Crystal & Symmetry & System & Method & Remark & Result \\
\hline
Ta(110) with 3.3 Cl/nm² on the terrace & - & etch step *TaO + *Cl → TaOCl(g) (the Ta is an adatom, and takes Cl from the terrace), 1.23 nm² cell & r²SCAN+rVV10 & - & tantalum-chlorine distance in the transition-state geometry, for the bond that forms 3.23 angstrom; r‡(Ta-Cl), shorter of two cleaved bonds 2.61 angstrom; Ta-Cl interatomic distance at the saddle point, longer of two bonds the reaction breaks 4.11 angstrom; lower bound on ν‡, the imaginary frequency at the saddle point 42 cm-1 \\
pristine (100) facet of Cu & - & ordered monolayer of the phosphonic acid C8H19O3P (R-PO(OH)2 → RPO3* + H2, R = octyl), 4.51 molecules per nm², 2 per cell & r²SCAN+rVV10 on rev-vdW-DF2 geometries & not checked against measurements & per-molecule reaction energy ΔE$_{r}$ (from the uncoated surface and gaseous reactant, ΔE$_{r}$ < 0 favorable) -2.01 eV; φ (uncoated substrate) 4.65 eV \\
the gas-phase ligand exchange Cu(iPr-amd) + SiH3N(CH3)2 → Cu(N(CH3)2) + SiH3N(C(CH3)(NCH(CH3)2))(CH(CH3)2) & - & iPr-amd: N,N'-diisopropylacetamidinate & ωB97X-D3(BJ) & - & entropy change of the reaction at 298 K and 1 bar -8.7 J/(mol K); zero-point energy correction to the reaction enthalpy 1.9 kJ mol⁻¹ \\
one adsorbed Mo atom on a (0001)-oriented Co substrate compressed by 3% along both in-plane directions & - & - & transition-state theory on r²SCAN+rVV10 with RPBE's prefactor & not checked against measurements; only a scale, as the barrier is under 3 kT & per-path rate constant for hopping in the lowest-barrier direction at 400 °C 1.7e+11 s⁻¹ \\
fluorinated anatase TiO2(001), with 4.7 terminal F per nm² & - & surface Ti atom (bonded to 5 O; 1.6 Å below the surface's top heavy atom; one of 3 alike) & r²SCAN ΔSCF on r²SCAN+rVV10 geometries & its lab check passed, but had no case like this; the real surface's full reconstruction is left out; less sure for a transition metal in a compound & titanium 2p3/2 core-electron binding energy shift (ΔCEBE) from the same level in the substrate -0.17 eV; initial-state term of ΔE$_{B}$(Ti 2p3/2) relative to the substrate line -0.53 eV; final-state (screening) contribution to the Ti 2p3/2 binding energy shift from the substrate line 0.36 eV \\
indium gallium zinc oxide & R3m, no. 160 & Pt-on-Zn substitution, ordered model, charge +2, 2 unpaired electrons & DFT-PBEsol & its small supercell probably lowers the symmetry & 5th shortest Pt–O interatomic distance 2.04 angstrom; spring constant along the line from platinum to the 5th closest oxygen atom 9.8 eV/Å² \\
bare TiN(100) & - & reaction WCl5 → WCl4* + Cl* at a full inhibitor layer of acetylacetone (enol) (bound by Hacac → C5H7O2* + ½ H2; 3.4 per nm²), 1.78 nm² cell, gas at 10 Pa & transition-state theory on rev-vdW-DF2//r²SCAN+rVV10 & not checked against measurements; each molecule is taken to wait as the bound ion; the adsorbed precursor is ionized, so this holds only at about one per cell; the product can fall back, so it assumes a further step that takes 1 s; with estimated vibrations & log10 of the net rate per site in s⁻¹ at 250 °C, ignoring competing reactions -12.0; log10 of the net rate per site in s⁻¹ at 400 °C, ignoring competing reactions -12.6; log10 of the net rate per site in s⁻¹ at 550 °C, ignoring competing reactions -13.0 \\
the gas-phase dissociative electron attachment e⁻ + Mo(vinyl)F5 → Mo(vinyl)F4⁻ + F & - & - & B2GP-PLYP-D3(BJ)//ωB97X-D3(BJ) & not checked against measurements & thermochemical threshold at 0 K 0.35 eV \\
gaseous MoHCl3(thf)2 & - & thf: tetrahydrofuran & PBE0-D3(BJ) & - & molecular dipole 6.79 D; orbital energy of the HOMO -6.04 eV; computed E$_{LUMO}$ − E$_{HOMO}$ 3.47 eV; zero-point energy (ZPE) 658.2 kJ mol⁻¹; S⦵(298 K) 585 J/(mol K); harmonic wavenumber of the strongest infrared band 900 cm-1 \\
(11$\bar{2}$0) surface of α-AlF$_{3}$ & - & reaction Al* + 3 F* + Hhfac(g) → Al vacancy + AlF2(hfac)(g) + HF(g) at a top Al atom (originally bonded to 5 F), 1.39 nm² cell & r²SCAN+rVV10 & this method missed its lab check on which materials etch & energy of the overall reaction per atom removed 3.33 eV \\
aqueous conversion of [Hg(C2H3O2)(H2O)3]⁺ (roughly trigonal bipyramidal, singlet, ligand bound by 2 carboxyl O) to [Hg(C2H3O2)(H2O)4]⁺ (square pyramidal, singlet, ligand bound by 1 carboxyl O) & - & balanced by liquid water; ligand, in any protonation state: acetate & LC-ωPBE-D3(BJ)/SMD//B3LYP-D4 with no outer waters & not checked against measurements & standard ΔG at 25 °C 9.6 kJ mol⁻¹ \\
removal of one iodine atom from an isolated GaClI molecule to leave GaCl & - & - & B2GP-PLYP-D3(BJ)//ωB97X-D3(BJ) & not checked against measurements & BDE at 0 K 0.95 eV \\
single gas-phase pair of neutral Ca and Sb atoms & - & lowest electronic state found, relative to the separate atoms & scalar-relativistic CCSD(T) & not checked against measurements & V(r = 0.6 Å) 1031.6 eV; V(r = 0.7 Å) 608.7 eV; V(r = 0.8 Å) 381.5 eV; V(r = 0.9 Å) 252.0 eV; V(r = 1 Å) 172.1 eV; V(r = 1.1 Å) 118.9 eV \\
hexagonal boron nitride & - & Ni at an interstitial site, with the pure elements as reservoirs & DFT-HSE06 & a lower state may be missing; a hybrid suits this metal reservoir poorly; not checked against measurements & defect formation energy at mid-gap 2.77 eV; favoured charge state with the Fermi energy at the middle of the band gap 1 e; formation energy at the VBM for charge state +2 -0.74 eV; formation energy at the VBM for charge state +1 0.01 eV; formation energy at the VBM for charge state 0 3.00 eV; formation energy at the VBM for charge state -2 13.62 eV \\
hydrogenated amorphous silicon-carbon alloy (a-SiC:H) with 42 at.% H (model composition Si$_{40}$C$_{44}$H$_{60}$) & - & one NO molecule & PBE0-D3(BJ) on r²SCAN+rVV10 geometries & not checked against measurements; the glass is a bond-switching model; the search can miss sites where the gas takes an electron or reacts; for the intact gas, which may also react with the glass; in some cells the gas is partly an ion, which semilocal DFT favours, or the barrier is only a lower bound for its path, or a lower path may be missing, or what the saddle joins is unconfirmed, or the top is approximate, as no saddle converged & median permeation barrier over 5 cells (highest point on the lowest-barrier path through the glass, relative to the free gas) 1.40 eV; median migration energy E$_{m}$ of 5 model cells (deepest site to the peak of the lowest-barrier path across the glass) 1.51 eV \\
unimolecular gas-phase decomposition of Ca(OH) to Ca + OH & - & - & ωB97M-V//ωB97X-D3(BJ) & not checked against measurements & BDE at 0 K 3.91 eV \\